First-principles data

| formula | symmetry | case | functional | length of the most stretched Be–Te bond at 0% tensile strain [Å] | length of the most stretched Be–Te bond at 1% tensile strain [Å] | length of the most stretched Be–Te bond at 2.5% tensile strain [Å] | length of the most stretched Be–Te bond at 5% tensile strain [Å] | length of the most stretched Be–Te bond at 7.5% tensile strain [Å] | length of the most stretched Be–Te bond at 10% tensile strain [Å] |
|---|---|---|---|---|---|---|---|---|---|
| BeTe | F$\bar{4}$3m | stretched along [110], otherwise unconstrained | r2SCAN | 2.452 | 2.462 | 2.477 | 2.503 | 2.532 | 2.562 |